Calculated properties

| Formula | Symmetry | Method | Remark | Electron effective mass m* [m₀] |
|---|---|---|---|---|
| ordered PtS₁.₂₅Se₀.₇₅ | Cm, monoclinic | revPBE | doubtful | 0.34 |